## calcite-type CrBO3
r2SCAN+U results
root-mean-square displacement of chromium along the c axis at 298 K: 0.054 Å
rms displacement of Cr perpendicular to c at 298 K: 0.050 Å
root-mean-square displacement of boron along the c axis at 298 K: 0.068 Å
rms displacement of B perpendicular to c at 298 K: 0.057 Å
root-mean-square displacement of oxygen along the c axis at 298 K: 0.073 Å
rms displacement of O perpendicular to c at 298 K: 0.059 Å

## La2Zr2O5Se2 in I4/mmm
r²SCAN results
root-mean-square displacement of selenium along the c axis at 298 K: 0.085 Å
rms displacement of Se perpendicular to c at 298 K: 0.077 Å